{"compound": "V2Sn (110)", "space_group": "No. 139", "system": "4.6 Å film", "method": "DFT (r2SCAN)", "D(E) averaged from about 0.2 eV below to about 0.2 eV above E_F [states/eV per atom]": 1.472}
{"compound": "Ca2MgRh2 (100)", "space_group": "No. 127", "system": "10.4 Å film", "method": "DFT-LDA", "D(E) averaged from about 0.2 eV below to about 0.2 eV above E_F [states/eV per atom]": 0.499}
{"compound": "Ba2Ag", "system": "(100) film, about 12 Å thick, with Cu for the outermost Ag", "method": "DFT (PBEsol)", "D(E) averaged from about 0.2 eV below to about 0.2 eV above E_F [states/eV per atom]": 1.036}
{"compound": "WMoCrC3 (11-20)", "space_group": "No. 156", "system": "5.7 Å film", "method": "hybrid DFT (HSE06)", "D(E) averaged from about 0.2 eV below to about 0.2 eV above E_F [states/eV per atom]": 0.372}
{"compound": "TiNbO4", "system": "(110) film, about 7 Å thick ({100} on the underlying tetragonal axes)", "method": "DFT-LDA", "D(E) averaged from about 0.2 eV below to about 0.2 eV above E_F [states/eV per atom]": 0.343}
{"compound": "Fe3Co2Pd (110)", "space_group": "No. 123", "system": "3.8 Å film", "method": "PBEsol+SOC", "D(E) averaged from about 0.2 eV below to about 0.2 eV above E_F [states/eV per atom]": 0.822, "maximum site-projected spin moment [Bohr magnetons]": 2.962, "magnitude of the largest atomic orbital magnetic moment [Bohr magnetons]": 0.082}
{"compound": "FeAl6Ge2 (10-10)", "space_group": "No. 189", "system": "17.5 Å film", "method": "WC", "D(E) averaged from about 0.2 eV below to about 0.2 eV above E_F [states/eV per atom]": 0.268}
{"compound": "Co4Zn", "space_group": "I4/m", "system": "(110) surface, 11.8 Å film", "method": "DFT (r2SCAN)", "D(E) averaged from about 0.2 eV below to about 0.2 eV above E_F [states/eV per atom]": 0.724, "spin polarization P close to the Fermi level [%]": -58.02, "maximum site-projected spin moment [Bohr magnetons]": 2.067}
{"compound": "YScCu (110)", "space_group": "No. 107", "system": "7.0 Å film", "method": "DFT (PBEsol)", "D(E) averaged from about 0.2 eV below to about 0.2 eV above E_F [states/eV per atom]": 1.405}
{"compound": "SrPd4Bi2 (100)", "space_group": "No. 136", "system": "12.3 Å film", "method": "hybrid DFT (HSE06)", "remark": "doubtful", "D(E) averaged from about 0.2 eV below to about 0.2 eV above E_F [states/eV per atom]": 0.450}
{"compound": "Ti2NbAl5", "space_group": "I4/mmm", "system": "(100) surface, 3.9 Å film", "method": "hybrid DFT (HSE06)", "D(E) averaged from about 0.2 eV below to about 0.2 eV above E_F [states/eV per atom]": 0.653}
{"compound": "CaMg2Zn9", "space_group": "C2/m", "system": "(100) surface, 8.5 Å film", "method": "optB88-vdW", "D(E) averaged from about 0.2 eV below to about 0.2 eV above E_F [states/eV per atom]": 0.389}
{"compound": "Ca2Mg3Ag (10-10)", "space_group": "No. 194", "system": "5.3 Å film", "method": "hybrid DFT (HSE06)", "remark": "doubtful", "D(E) averaged from about 0.2 eV below to about 0.2 eV above E_F [states/eV per atom]": 0.483}
{"compound": "Ru2CuAl6 (100)", "space_group": "No. 12", "system": "4.2 Å film", "method": "DFT (r2SCAN)", "D(E) averaged from about 0.2 eV below to about 0.2 eV above E_F [states/eV per atom]": 0.434}
{"compound": "germanium ditelluride (GeTe2)", "space_group": "No. 15", "method": "AM05", "D(E) averaged from about 0.2 eV below to about 0.2 eV above E_F [states/eV per atom]": 0.113}
{"compound": "MgTi2C (11-20)", "space_group": "No. 166", "system": "6.1 Å film", "method": "r²SCAN+D3(BJ)", "D(E) averaged from about 0.2 eV below to about 0.2 eV above E_F [states/eV per atom]": 0.952}
{"compound": "UV2O6", "space_group": "No. 162", "method": "PBEsol+SOC", "remark": "doubtful", "D(E) averaged from about 0.2 eV below to about 0.2 eV above E_F [states/eV per atom]": 0.773}
{"compound": "CV2", "space_group": "Pbcn", "system": "(001) surface, 10.0 Å film", "method": "r²SCAN+D3(BJ)", "D(E) averaged from about 0.2 eV below to about 0.2 eV above E_F [states/eV per atom]": 0.443}
{"compound": "ScNiSn", "system": "(100) film, about 10 Å thick, with Si for the outermost Sn", "method": "hybrid DFT (HSE06)", "D(E) averaged from about 0.2 eV below to about 0.2 eV above E_F [states/eV per atom]": 0.372}
{"compound": "V2CrMn (110)", "space_group": "No. 225", "system": "6.1 Å film", "method": "HISS", "D(E) averaged from about 0.2 eV below to about 0.2 eV above E_F [states/eV per atom]": 0.535}
{"compound": "LaAg2Al2 (100)", "space_group": "No. 139", "system": "9.0 Å film", "method": "WC", "D(E) averaged from about 0.2 eV below to about 0.2 eV above E_F [states/eV per atom]": 0.738}
{"compound": "MgRuNiAl", "space_group": "No. 216", "method": "optB88-vdW", "D(E) averaged from about 0.2 eV below to about 0.2 eV above E_F [states/eV per atom]": 0.393, "Fermi velocity averaged over the Fermi surface [10⁵ m/s]": 5.917}
{"compound": "Sr4Zn", "space_group": "I4/m", "system": "(101) surface, 11.2 Å film", "method": "WC", "D(E) averaged from about 0.2 eV below to about 0.2 eV above E_F [states/eV per atom]": 1.089}
{"compound": "CaIrP", "system": "(100) film, about 8 Å thick (on the ordered crystal's own axes), with Sr for the outermost Ca", "method": "HISS", "D(E) averaged from about 0.2 eV below to about 0.2 eV above E_F [states/eV per atom]": 0.302, "spin polarization P close to the Fermi level [%]": 12.24, "maximum site-projected spin moment [Bohr magnetons]": 0.095}
{"compound": "Nb2CrMn", "space_group": "Fm-3m", "system": "(110) surface, 6.5 Å film", "method": "MGGAC", "D(E) averaged from about 0.2 eV below to about 0.2 eV above E_F [states/eV per atom]": 0.741, "spin polarization P close to the Fermi level [%]": -36.57, "maximum site-projected spin moment [Bohr magnetons]": 3.191}
{"compound": "Mg4PtPdGe2 (11-20)", "space_group": "No. 187", "system": "8.8 Å film", "method": "optB88-vdW", "D(E) averaged from about 0.2 eV below to about 0.2 eV above E_F [states/eV per atom]": 0.226}
{"compound": "Ir2Zn2B (100)", "space_group": "No. 127", "system": "8.5 Å film", "method": "DFT-LDA", "remark": "doubtful", "D(E) averaged from about 0.2 eV below to about 0.2 eV above E_F [states/eV per atom]": 0.469}
{"compound": "Au2Cu (001)", "space_group": "No. 139", "system": "17.2 Å film", "method": "DFT (r2SCAN)", "remark": "doubtful", "D(E) averaged from about 0.2 eV below to about 0.2 eV above E_F [states/eV per atom]": 0.251}
{"compound": "La2AlSi (010)", "space_group": "No. 11", "system": "12.2 Å film", "method": "AM05", "D(E) averaged from about 0.2 eV below to about 0.2 eV above E_F [states/eV per atom]": 0.750}
{"compound": "Ti4PtZn", "system": "(101) film, about 9 Å thick, with Mn for the outermost Ti", "method": "DFT (PBEsol)", "D(E) averaged from about 0.2 eV below to about 0.2 eV above E_F [states/eV per atom]": 0.872, "spin polarization P close to the Fermi level [%]": -25.10, "maximum site-projected spin moment [Bohr magnetons]": 3.643}
{"compound": "NiAgCu2 (100)", "space_group": "No. 139", "system": "5.6 Å film", "method": "DFT (r2SCAN)", "remark": "doubtful", "D(E) averaged from about 0.2 eV below to about 0.2 eV above E_F [states/eV per atom]": 0.519}
{"compound": "Sc4PdNi2Zn", "space_group": "R-3m", "system": "(10-10) surface, 6.5 Å film", "method": "DFT (r2SCAN)", "D(E) averaged from about 0.2 eV below to about 0.2 eV above E_F [states/eV per atom]": 0.768}